{"formula": "Al2FeMn", "case": "(110)-oriented slab, with a thickness of about 8 Å", "xc": "DFT (PBEsol)", "work function [eV]": 4.66}
{"formula": "Al5IrNi2Co2", "sg": "C2/m, #12", "xc": "OFR2", "remark": "doubtful: it includes the strain energy of another functional's geometry", "energy relative to the composition-weighted average of Co2Ni3Al5 and Co2Ir3Al5 in their C2/m forms [meV atom⁻¹]": 4.445}
{"formula": "AuRh2Y2 (1 0 0)", "sg": "P4/mbm, #127", "case": "10.7 Å thin film", "xc": "DFT (PBEsol)", "D(E) averaged from about 0.2 eV below to about 0.2 eV above EF [states/eV per atom]": 0.581}
{"formula": "Cu4BaP2 (10-11)", "sg": "R-3m, #166", "case": "3.4 Å thin film", "xc": "hybrid DFT (HSE06)", "remark": "doubtful: it includes the strain energy of another functional's geometry", "surface energy per unit area [J/m2]": 0.99}
{"formula": "Pt2IrBa6", "sg": "R-3, #148", "case": "copper atom occupying an iridium lattice site, 1 out of 4", "xc": "DFT (LDA)", "remark": "doubtful: it includes the strain energy of another functional's geometry", "substitution energy [eV]": 0.30}
{"formula": "Sr3NaSb2H (1 0 0)", "sg": "Immm, #71", "case": "11.8 Å thin film", "xc": "r2SCAN+SOC", "work function [eV]": 3.25}
{"formula": "PdCa3Ge3", "sg": "Cmcm, #63", "xc": "DFT (r2SCAN)", "D(E) averaged from about 0.4 eV below to about 0.4 eV above EF [states/eV per atom]": 0.349}
{"formula": "SrMgHfPt2", "sg": "I-4m2", "case": "(100) surface, 8.7 Å film", "xc": "DFT (LDA)", "remark": "doubtful: it includes the strain energy of another functional's geometry", "surface energy per unit area [J/m2]": 1.31}